Computed values

| Formula | Space group | Case | Functional | Remark | Result |
|---|---|---|---|---|---|
| gallium(III) nitride (GaN) | - | pair made of Mg replacing Ga and Cd replacing Ga, charge -1, spin 1/2, about Cs symmetry, nucleus: N with 3 Ga at 1.91 to 1.92 Å and 1 Mg at 2.05 Å, 3.11 Å from the atom with the most spin | DD-PBE0 on HSE06 geometries | - | isotropic part of the nitrogen-14 hyperfine tensor 4.33 MHz; dipolar hyperfine coupling T of ¹⁴N (A∥ = A$_{iso}$ + 2T) 3.07 MHz; ¹⁴N quadrupole coupling constant e²qQ/h -1.55 MHz; Voronoi spin population of the atom 0.056 electrons |
| GaAs(110) (clean surface) | - | surface Ga atom (bonded to 3 As, and to N of the adsorbate; 0.1 Å above the adsorbate-free surface's top heavy atom) beside the adsorbed product of the step SiH3(NiPr2) → SiH3* + NiPr2*, areal coverage of 0.74 per square nanometer | PBEsol ΔSCF on r²SCAN+rVV10 geometries | its lab check passed, but had no case like this; the product may have lower forms | Ga 2p3/2 chemical shift referenced to the substrate's own Ga 2p3/2 line -0.19 eV |
| Co | P63/mmc | step along [-12-10] on the (10-10) surface, unreconstructed, terrace ending in a close pair of planes, one layer high, from the vicinal (30-31) surface with terraces 11.9 Å wide, second lowest-energy edge termination in PBEsol, whose least coordinated atom is Co with 6 neighbours | DFT-PBEsol | - | reduction in step energy per period due to relaxation 131 meV; number of extra broken bonds per step period relative to the terraces (2.92 Å cutoff) 3; repeat distance along the step 2.45 Å; step height 2.13 Å |
| amorphous Al$_2$O$_3$ bearing F, in a rearranged configuration | - | one impact of a neutral 35 eV Ar atom, along the surface normal, aimed 0.1 Å off the outermost atom (F), line of flight 0.07 Å from F located 1.3 Å above the top and 0.98 Å from Al at the top, substrate at 0 K, depths positive below the host's highest atom, negative above | r²SCAN molecular dynamics | one trajectory, not a mean; a learned potential made the glass | projectile kinetic energy E$_k$ at time 1 fs 35.01 eV; projectile kinetic energy E$_k$ at time 6 fs 34.85 eV; projectile kinetic energy E$_k$ at time 11 fs 32.79 eV; projectile kinetic energy E$_k$ at time 17.2 fs 17.25 eV; projectile kinetic energy E$_k$ at time 18.3 fs 13.59 eV; projectile kinetic energy E$_k$ at time 30.9 fs 1.92 eV |
| MoHCp(CO)3 adsorbed on Mo(110) precovered with 11.4 O per nm² | - | 1.75 nm² cell | rev-vdW-DF2 | this method missed its lab check on clean surfaces; a bond is so stretched that an adsorbate may be little more than its pieces; it may split as it lands; the layer has a lower arrangement that the search missed | E$_{ad}$ (negative = bound) -2.89 eV |
| p(2×2) asymmetric-dimer reconstruction of clean Ge(100) | - | N atom (in C4H13N2Si; bonded to 2 C and Si, and to Ge of the surface) of the adsorbed product of the step SiH(NMe2)3 → SiH(NMe2)2* + NMe2*, areal coverage of 0.78 per square nanometer | PBEsol ΔSCF on r²SCAN+rVV10 geometries | not checked against measurements; the product may have lower forms | N 1s CLS (ref.: N bonded to 2 C and Si in SiH(NMe2)3 gas) 0.54 eV |
| Y on Ti's site in amorphous Ti42Si8N50 | - | mean over sites | RPBE on r²SCAN geometries | not checked against measurements; a learned potential made the glass; some hops differ from the host atom's; other atoms move most in some hops; sites were chosen for an easy hop of the host's atom | Q − Q$_{self}$ for the vacancy hop, with Ti as the self-diffusing atom (barrier difference less binding) -0.70 eV |
| amorphous hydrogenated silicon carbide (a-SiC:H) containing 42 at.% hydrogen (Si$_{40}$C$_{44}$H$_{60}$ model) | - | reaction Si-H + H2S → Si-SH + H2 of one molecule with one Si-H bond, for a single site chosen for its low-energy product, bond length 1.49 Å, the Si under attack bound to 1 H and 3 C and the departing H to 1 Si | PBE0-D3(BJ) on r²SCAN+rVV10 geometries | the glass is a bond-switching model | calculated HOMO–LUMO gap at Γ of the initial molecule-free cell 4.57 eV; calculated zone-centre energy gap of the cell before the neighbouring molecule reacts 4.53 eV; calculated gamma-point energy gap of the simulation cell at the TS geometry 4.34 eV; calculated Γ-point band gap of the product supercell 4.56 eV |
| gallium(III) phosphide (GaP) | - | Re replacing Ga, ground-state structure at each charge state q | DFT-HSE06 | not checked against measurements | P$_{min}$ (q = -1, E$_F$ at VBM), lowest principal value of the elastic dipole tensor P$_{ij}$ (P > 0 for expansion) -2.4 eV; second-largest principal value of the elastic dipole tensor P$_{ij}$ at q = -1 with the Fermi level at the valence band edge (positive sign for expansion) -2.4 eV; maximum eigenvalue of the elastic dipole tensor P$_{ij}$ for q = -1 and E$_F$ = E$_{VBM}$ (positive = expansive) 1.2 eV |
| Ru(PhEt)(chd) adsorbed on Ru(10-15) precovered with 1.2 PhEt per nm² | - | 1.69 nm² cell, PhEt: ethylbenzene, chd: 1,3-cyclohexadiene | RPBE//rev-vdW-DF2 | the same calculation in rev-vdW-DF2 missed its lab check on clean surfaces; an adsorbate's ring lies on the surface, and has nearly left its metal | E$_{ad}$ (negative = bound) -1.57 eV |
| m-hafnium dioxide | - | pair made of S replacing O and C replacing O, charge +1, spin 1/2, on the O site with 3 Hf at a mean 2.08 Å and the O site with 3 Hf at a mean 2.08 Å, about C1 symmetry, nucleus: Hf with 6 O at 2.04 to 2.29 Å and 1 S at 2.62 Å, 3.44 Å from the atom with the most spin | DFT-HSE06 | the isotropic part lacks core polarization | A$_{iso}$(¹⁷⁷Hf) 38.8 MHz; ¹⁷⁷Hf anisotropic hyperfine parameter b (A∥ = a + 2b) 4.51 MHz |
| tetragonal SrTiO3 | I4/mcm | Ag on Ti's site, charge -2, spin 1/2, about Ci symmetry, nucleus: Ti with 6 O at 1.80 to 2.02 Å, 3.89 Å from the atom with the most spin, mean of 2 alike | DD-PBE0 on HSE06 geometries | some of the distortion may be the host's own | Voronoi spin population of the atom 0.012 electrons |
| H$_3$PO$_4$-promoted hydrolytic cleavage of the SiF$_2$-NH bond (Si–N) in cyclic SiF$_2$NH(SiH$_2$NH)$_3$ (a cluster model for silicon nitride) in water | - | 3 extra explicit H2O, [etchant] = 1 M, associative pathway | ωB97M-V/C-PCM//B3LYP-D4 | this method missed its lab check | free energy of the seventh intermediate, an adduct, with respect to the isolated reactants at 25 °C 16.6 kJ mol⁻¹; Gibbs energy of the eighth transition state relative to the separated reactants (H transfer, 25 °C) 17.6 kJ/mol; Gibbs energy of the eighth intermediate relative to the separated reactants (adduct, 25 °C) 3.9 kJ/mol; Gibbs energy of the ninth transition state relative to the separated reactants (Si-N breaks, 25 °C) 21.8 kJ/mol; G(product complex) − G(separated reactants) at 25 °C -25.1 kJ mol⁻¹ |
| Zr at the Σ9 symmetric tilt grain boundary with [1$\bar{1}$0] tilt axis and (221) habit plane in fcc Rh | - | solute on the Rh site 1.7 Å away from the interface plane, boundary area of 0.87 nm² per solute atom | DFT-r2SCAN | this method missed its lab check | segregation energy from substitutional solution in bulk rhodium (negative when the solute is bound) -0.10 eV |
| indium gallium oxide (amorphous, 3 In per 1 Ga) | - | O atom (bonded to 4 In at 2.10 to 2.37 Å), non-defective cell, melt-quench realization 5 | r²SCAN with semicore states | such values missed their lab check; a learned potential made the glass | C_Q (e²qQ/h) of ¹⁷O 2.60 MHz |
| initial intermediate of aqueous F⁻ cleavage of the Si-Ge bond in SiF$_3$-Ge(SiH$_3$)$_3$, a cluster model for SiGe | - | 3 further explicit waters, etchant at 1 mol/L, associative path; at this point: adduct | ωB97M-V/SMD//B3LYP-D4 | - | Wiberg bond index of the Si–Ge bond to the leaving group 0.85; IAO atomic charge at the Si centre 1.75 e; IAO charge on the leaving Ge -0.39 e |
| amorphous W$_{39}$Si$_{23}$N$_{38}$ with one added Sb atom | - | optimized from starting points in the largest free-volume pockets, avg. over sites | DFT-r2SCAN | not checked against measurements; a learned potential made the glass; the glass settled further at some sites | incorporation energy with respect to bulk Sb 1.50 eV |
| ordered inverse spinel dizinc stannate | #91 | Ar in an interstitial position, using elemental reference phases for the atomic chemical potentials | r²SCAN with HSE06 band edges | a lower state may be missing; not checked against measurements | defect formation energy with E$_F$ halfway between the VBM and CBM 5.80 eV; ground-state defect charge for E$_F$ − E$_V$ = E$_g$/2 0.00 e |
| Pt(111)/Pca2_1-Hf$_{0.5}$Zr$_{0.5}$O$_2$(111)/Pt(111) junction in short circuit | - | 8 cation layers thick, ordered alloy, fcc Pt strained to match the film, abrupt interfaces, single domain, polarization relative to cubic fluorite | HSE06 band edges on the r²SCAN+rVV10 line-up | this method missed its lab check; an electrode reconstructed | E$_C$ − E$_F$ at the interface that the polarisation points away from 2.85 eV; electron barrier height for polarization directed toward the interface 2.82 eV; hole barrier height for polarization directed away from the interface 2.90 eV; Schottky barrier for holes Φ$_{Bp}$ (P toward the contact) 2.92 eV |
| interstitial H near the interface of Al2O3 on 4H-SiC(0001) | - | 0.4 Å into the amorphous Al2O3 from interface 2, the C face, (000-1), of 4H-SiC against Al2O3, bonded to 1 C at charge +1, bonded to 1 C at charge -1 | TASK | one site in one model; one charge is only metastable; includes a wider rearrangement of the stack; the same calculation in HSE06 missed its lab check | thermodynamic transition level ε(+1/-1) relative to the 4H-SiC valence band maximum -0.16 eV |
| CH$_3$CHCH* → CH$_3$CCH* + H* on the Al-terminated Ni$_2$Al$_3$(10$\bar{1}$1) surface | - | - | harmonic transition-state theory on RPBE//rev-vdW-DF2 | - | log10(k$_f$/s⁻¹) at 200 °C 8.2; log10(k$_f$/s⁻¹) at 300 °C 9.0; log10(k$_f$/s⁻¹) at 400 °C 9.7; log10(k$_{rev}$/s⁻¹) at 300 °C, per site at unit coverages 5.3 |
| rhombohedral perovskite lanthanum aluminum oxide | - | Ta in an interstitial position | DFT-HSE06 | the guest may have taken a host atom's site; this charge state isn't settled | d$_{NN}$(Ta–O) at q = +5 1.88 Å; d$_{NN}$(Ta–O) at q = +4 1.90 Å |
| SiH(CH$_3$)$_3$* → Si(CH$_3$)$_3$* + H* on acac-precovered Ir(111) (3.1 acac/nm²) | - | 1.61 nm² cell, acac: acetylacetonate | RPBE//rev-vdW-DF2 | the layer has a lower arrangement that the search missed; the barrier may be too high, as the path starts above the reactants' lowest state; the layer rearranges into a higher form than its reference, and a lower one may exist; the search may have missed a lower arrangement of the layer; the reactant is unbound in this method, so this means little | activation energy (E$_a$) relative to the adsorbed reactant state 3.13 eV |
| Si(100)-(2×1) surface with all dimers doubly occupied by Cl (one per dimer atom) | - | one impact of a neutral 50 eV Ar atom, incident at 30° from the normal, on a line that passes 1.19 Å from Cl 1.9 Å above the top and 1.03 Å from Si 1.2 Å below the top, slab at 0 K, at the moment of the greatest force on the projectile | r²SCAN+rVV10 on r²SCAN geometries | not checked against measurements; one trajectory, not a mean | relative potential energy (reference: substrate at rest, projectile far from the surface) 12.32 eV |
| the reaction Zn(C2H5)2F* → Zn(C2H5)2* + F* on W(110) | - | - | harmonic transition-state theory on r²SCAN+rVV10//rev-vdW-DF2 | the same calculation in rev-vdW-DF2 missed its lab check on barriers; further bonds break past the saddle | log10(k$_{rev}$/s⁻¹) at 300 °C, per site at unit coverages 10.5 |
| gallium zinc oxide (amorphous, 2 Ga per 1 Zn) | - | Ga atom (bonded to 4 O at 1.81 to 1.94 Å) (the lower in coupling of 2 such), non-defective cell, melt-quench realization 7 | r²SCAN with semicore states | such values missed their lab check; a learned potential made the glass | ⁷¹Ga quadrupole coupling constant (C_Q) 19.7 MHz |
| clean rutile TiO$_2$(110) slab | - | ordered monolayer of the alcohol C4H10O (R-OH → RO* + H*, R = butyl, H* on a surface anion), areal density 3.49 nm⁻², 2-molecule supercell | rev-vdW-DF2 | this kind of calculation missed its lab check; sensitive to the slab's thickness; such tilts were far too large; protons moved, so the layer isn't quite the equation's product | average tail tilt angle from the surface normal 63.5 degrees |
| amorphous InGaZnO4 with 6.9 OH per nm² | - | band of the O-H stretch of hydrogen-bonded OH bonded to Ga (one mode per cell) at the reacting site after the step O-H* + Si(OEt)4 → O-Si(OEt)3* + EtOH, 1.2 nm² cell | r²SCAN+rVV10 | not checked against measurements; one small patch, and a learned potential made the glass; the product may have lower forms | I$_{IR}$ per cell (E ⊥ surface) 42 km/mol |
| surface reaction Si$_3$H$_8$(a) → SiH$_3$SiH$_2$(a) + SiH$_3$(a) on Si-terminated TaSi$_2$(10$\bar{1}$2) with Br preadsorbed at 7.9 atoms nm⁻² | - | 1.53 nm² of surface per periodic cell | RPBE//rev-vdW-DF2 | the layer has a lower arrangement that the search missed; the surface itself rearranges; the layer rearranges into a higher form than its reference, and a lower one may exist; may include a further rebuilding of the surface; only an estimate, as no saddle converged; it binds differently on the clean surface; the clean surface's value is doubtful | change in transition-state energy from the clean surface, with both energies relative to the gas 3.84 eV |
| amorphous multicomponent oxide with In, Ga and Zn cations in a mole ratio of 1:2:1 | - | O atom (neighbours Ga at 1.77 Å (which has 3 O), Zn at 1.98 Å (4 O), In at 2.10 Å (5 O); 3.03 Å from the defect) at an O vacancy (charge 0; the missing O was bonded to 1 In and 2 Ga; nearest metals Ga at 1.6 Å, In at 1.9 Å, Ga at 2.4 Å, Zn at 2.8 Å and In at 3.6 Å), 1 eV broadening applied, energy calibrant: measured ZnO peak | LAK with a full core hole on r²SCAN geometries | not checked against measurements; a learned potential made the glass | O K-edge absorption cross section at the 1st of 3 peaks 0.86 Mb; σ$_{peak}$ (O K-edge, 2nd of 3 peaks) 1.01 Mb; peak absorption cross section σ$_{peak}$ at the oxygen K edge (3rd peak out of 3) 0.61 Mb |
| bare cubic TaN(100) | - | recoil ejection of N from the surface, one trajectory, outermost N atom with 5 N-Ta bonds to the surface given 10.02 eV at 25° from the outward surface normal, random unshadowed azimuth, cell area 0.77 nm², T = 0 K | r²SCAN molecular dynamics | - | sphere-integrated magnetic moment on the N after 73.92 fs 1.82 μB |
| 4H-carborundum | #186 | pair made of vanadium replacing Si and S replacing C, 4H polytype, charge +2, spin 1/2, on the quasi-cubic site of C and the quasi-cubic site of Si, about Cs symmetry, nucleus: V with 4 C at 1.88 to 2.33 Å, 1 S at 2.38 Å and 1 Si at 2.61 Å, part of the defect and with the most spin | DFT-HSE06 | not checked against measurements | quadrupole coupling constant e²qQ/h for ⁵¹V 7.06 MHz; asymmetry of the EFG tensor 0.87 |